DFT results

compound  symmetry  functional  E<sub>form</sub> [eV per atom]
NaMnF3  Cmcm  r2SCAN+U  -2.96